Au2Cl2CsI (P21/m)
functional: DD-RSH-CAM
calculated smallest valence-to-conduction band gap at the same k-point: 3.119 eV